First-principles data

| Compound | Symmetry | Case | Functional | Remark | Result |
|---|---|---|---|---|---|
| orthorhombic NiPtRu2 | Pmmm | - | vdW-DF-C09 | - | volume 13.2 Å³ per atom |
| orthorhombic MoTaAsP | Imm2 | in the TaNbAsP lattice | HISS | - | theoretical band gap 0.00 eV |
| AsSI | P21/m | - | PBEsol+D3(BJ) | - | formation energy -0.45 eV per atom |
| monoclinic CaGe4O9 | C2 | - | DFT-r2SCAN | without LO-TO splitting | highest zone-center phonon 904 cm⁻¹ |
| trigonal InPdAu2Cu | P3m1 | - | DFT-r2SCAN | doubtful: this method may have relaxed the cell to another structure than the given one; without LO-TO splitting | highest zone-center phonon 193 cm⁻¹ |
| tetragonal AuCoSr2C | P4/mmm | - | DFT-HSE06 | - | lowest optical phonon at the zone centre (negative if imaginary) 37.91 cm⁻¹ |
| monoclinic Pd2ScMg2 | C2/m | -0.8% uniaxial deformation along [001] | DFT-PBEsol | - | lattice constant a 7.818 Å; lattice constant b 4.570 Å; lattice constant c 5.440 Å; density 5.901 g/cm³; mean distance to the nearest neighbour 2.733 Å; shortest distance from Mg to its first shell of neighbours 2.718 Å |
| HfNb5 | C2/m | - | DFT-r2SCAN | - | density of states within about 0.2 eV of the Fermi level 1.374 states/eV per atom |
| tetragonal Ga4Ta3HfSb4 | I4mm | - | DFT-PBEsol | without LO-TO splitting | highest zone-center phonon 234 cm⁻¹ |
| orthorhombic copper metasilicate | Pmma | -1.5% uniaxial deformation along [010] | PET-OMat-S+D3(BJ) (machine-learned potential) | not the ground state | energy relative to the unstrained cell 2.528 meV/atom; uniaxial stress, positive in tension -4.687 GPa |
| trigonal In2Ag2Sb | P-3m1 | - | DFT-r2SCAN | without LO-TO splitting | highest zone-center phonon 122 cm⁻¹ |
| TaIr2Cu | P4/mmm | - | DFT (LDA) | without LO-TO splitting | highest zone-center phonon 226 cm⁻¹ |
| orthorhombic Ni2Mo3Ta | Fmm2 | - | DFT-r2SCAN | - | density 11.34 g/cm³; mean distance to the nearest neighbour 2.500 Å; lattice constant a 4.758 Å; lattice constant b 8.426 Å; lattice constant c 8.564 Å; mean distance from the Mo site to its 15 nearest neighbours 2.906 Å |
| monoclinic YInLi2Se4 | P2/m | - | DFT-PBEsol | - | electron effective mass 0.43 electron masses |
| In3Al3P2Sb4 | P3m1 | at 6 GPa | DFT-HSE06 | - | theoretical band gap 0.36 eV |
| wurtzite magnesium selenide | P63mc | (11-20) plane strained biaxially by +1.5%, remaining dimensions unchanged | DFT-r2SCAN | without LO-TO splitting | highest zone-center phonon 286 cm⁻¹ |